Simulation summary

Task: estimate the LC-ωPBE-D3(BJ)/SMD//B3LYP-D4 result for the scission of the Si-N bond of Si(NH2)2(OH)-NHSiH3 (a Si3N4 model cluster) by H2F3⁻ in aqueous solution (microsolvated by 3 extra waters, 1 mol/L etchant, associative route) (remark: this method missed its lab check; the change with temperature is unreliable; probably overstates the barrier, as another protonated group would leave first; ωB97M-V's Si-N barriers are far below those from measured etch rates).
Answer: log10 of the per-bond transition state theory rate in s⁻¹ at 80 °C in 1 M etchant 5.8

Q: What does optB86b-vdW on r2SCAN geometries give for vacancy-mediated migration of nickel in CoSi2 [#225] (substitutional on the Co site, paired with V_Co) (remark: not checked against measurements; an upper bound; activation energies built on it missed their lab check)?
A: The migration energy for three-dimensional diffusion is 2.50 eV and the peak energy of the highest impurity–vacancy exchange step, measured from the most strongly bound impurity–vacancy pair is 2.27 eV.

Task: estimate the rev-vdW-DF2 on r2SCAN+rVV10 geometries result for Na/1H-MoTe2 monolayer with one upper-face Te monovacancy (one Na atom, no substrate) (remark: the same calculation in r2SCAN+rVV10 missed its lab check).
Answer: binding energy at the global-minimum site with respect to the free atom, positive if bound 1.96 eV, E_TS (through-sheet penetration, free atom = 0) 2.00 eV, ΔE at the most stable site, relative to an adatom on the defect-free sheet -1.13 eV and transition-state energy for passing through the sheet, relative to an adatom on the pristine sheet 2.83 eV

Task: estimate the r2SCAN+rVV10 result for Na-In co-doped wurtzite ZnO with 4.17% Na and 4.17% In on the cation sites (unstressed, disorder represented by a single Zn44Na2In2O48 quasirandom cell) (remark: this method missed its lab check).
Answer: optical dielectric constant normal to the c-axis 4.41 and optical dielectric constant along the c-axis 4.46

Q: What does rev-vdW-DF2 give for IrF6 adsorbed on Ir(111) precovered with 7.8 Si per nm² (1.03 nm² cell) (remark: this method missed its lab check on clean surfaces; the surface itself rearranges; an adsorbed state may be short-lived; it may split as it lands)?
A: The ΔE_ads (negative for stable adsorption) is -4.50 eV.

Q: What does LDA on r2SCAN geometries give for the ISF lying in the (111) plane of Rh [#225] (2% biaxial tensile strain in the plane) (remark: not checked against measurements)?
A: The fault energy per unit area is 188 mJ/m².

Q: What does ωB97M-V//ωB97X-D3(BJ) give for the gas-phase dissociative ionization e⁻ + Ge(OH)(hfac) → Ge(hfac)⁺ + OH + 2 e⁻ (hfac: hexafluoroacetylacetonato) (remark: not checked against measurements)?
A: The thermochemical threshold at 0 K is 10.87 eV.

Q: What does r2SCAN-D4/SMD//B3LYP-D4 give for the aqueous cleavage of the Si-N bond of SiCl(OH)2-NHSiH3 (a cluster model of nitride with leftover Cl) by acid hydrolysis with H3O⁺ (microsolvated by 3 extra waters, 1 mol/L etchant, associative route) (remark: this method missed its lab check; ωB97M-V's Si-N barriers are far below those from measured etch rates)?
A: The overall free-energy barrier ΔG‡ (25 °C, largest climb from the reactants or any earlier minimum) is 56.6 kJ/mol and the log10 of the per-bond transition state theory rate in s⁻¹ at 25 °C in 1 M etchant is 2.9.

Q: What does r2SCAN ΔSCF on HSE06 geometries give for a Ga atom (bonded to 4 N at 1.84 to 1.97 Å; 1.8 Å from the defect's centre; 1.5 Å into the GaN from the interface at the N face (000-1) of GaN) at an N dangling bond (backed by three Ga) (charge -1; 1.0 Å into the GaN from the interface at the N face (000-1) of GaN) in a stack of SiO2 on the polar planes of GaN (remark: atoms' shifts narrowly missed their lab check; one small model of the interface)?
A: The Ga 2p core-level shift relative to the mean binding energy inside defect-free GaN is -1.01 eV.

Task: estimate the unimolecular rate theory on ωB97M-V//PBE0-D3(BJ) result for gaseous AlH(CH3)Cl (p = 10 Pa, p(N2) = 100 Pa) (remark: this method missed its lab check on main-group rates).
Answer: log10 k_uni (k_uni in s⁻¹, summed over all one-step decomposition channels) at 100 °C -28.8, log10 k_uni (k_uni in s⁻¹, summed over all one-step decomposition channels) at 200 °C -19.9, log10 k_uni (k_uni in s⁻¹, summed over all one-step decomposition channels) at 300 °C -14.1, log10 k_uni (k_uni in s⁻¹, summed over all one-step decomposition channels) at 400 °C -9.9 and T_dec (total one-step unimolecular decomposition rate = 0.01 s⁻¹) 730 °C

Q: What does ωB97M-V//ωB97X-D3(BJ) give for CO neutral loss (InF3(CO)⁻ → InF3⁻, gas phase) (remark: not checked against measurements; the ion is at best metastable)?
A: The ΔE_diss(0 K) is -0.06 eV.

Task: estimate the LAK on r2SCAN geometries result for a Ga atom (neighbours O at 1.91, 1.91, 1.93 and 2.00 Å; nearest metal Ga at 2.92 Å; 1.89 Å from the defect) with the most spin in its sphere at an O vacancy (charge +1; the missing O was bonded to 3 Ga; nearest metals Ga at 1.7 Å, Ga at 1.9 Å, Ga at 2.4 Å, Ga at 3.3 Å and Ga at 3.6 Å) in amorphous Ga2O3 (remark: a learned potential made the glass; this form is never the stable one in HSE06).
Answer: l = 0 component of the spin population in the atom's PAW augmentation sphere 0.055 electrons, p contribution to the atom's net spin in its projector augmented-wave (PAW) sphere 0.049 electrons and on-site d spin population (PAW sphere) 0.009 electrons